With PBE+D3(BJ), we obtain for InGa2As2Sb (space group P3m1) (uniaxially strained by -2.4% along [1-100]) a volume per atom of 27.0 A^3/atom.